formula; case; method; remark; adsorption energy for molecular (undissociated) adsorption, negative if favourable [eV]
pristine TiN(100); "H2 adsorbed on a full inhibitor layer of CF3COOH (bound by CF3COOH → C2O2F3* + ½ H2; 5.6 per nm²), 1.78 nm² supercell"; RPBE//r²SCAN+rVV10; r2SCAN+rVV10 missed its lab check on layers' densities and losses; 0.00
bare Ru(0001); "H2 adsorbed on a full inhibitor layer of isopropanol (bound by iPrOH → C3H7O* + ½ H2; 3.8 per nm²), 1.57 nm² cell"; r²SCAN+rVV10; "this method missed its lab check on layers' densities and losses; the adsorbed molecule has a nearly broken bond"; -0.45
clean W(110); "bis(acetylacetonato)dioxomolybdenum adsorbed on a full inhibitor layer of acetic acid (bound by AcOH → C2H3O2* + ½ H2; 7.4 per nm²), 1.48 nm² supercell"; r²SCAN+rVV10; not checked against measurements; -0.82
a-HfO2 slab with 6.7 surface OH per nm²; "HfCl4 adsorbed on a full inhibitor layer of dichlorodimethylsilane (bound by SiMe2Cl2 + H* → SiC2H6Cl* + HCl; 3.3 per nm²), less one molecule per cell,, 1.19 nm² supercell"; rev-vdW-DF2//r²SCAN+rVV10; "not checked against measurements; one patch of a glass that a learned potential made"; -0.88
amorphous SiO2 with 4.1 OH per nm², carrying the product of O-H* + Ru(acac)2(CO)2 → O-Ru(acac)(CO)2* + Hacac; H2 adsorbed, 1.45 nm² supercell; optB88-vdW//r²SCAN+rVV10; "not checked against measurements; one patch of a glass that a learned potential made; the precursor's own reaction is doubtful; the slab has a lower form"; -0.66
clean Cu(111); "tricarbonyl(1,3-cyclohexadiene)ruthenium adsorbed on a full inhibitor layer of butanethiol (bound by BuSH → C4H9S* + ½ H2; 6.1 per nm²), 1.48 nm² supercell"; r²SCAN+rVV10; not checked against measurements; -0.37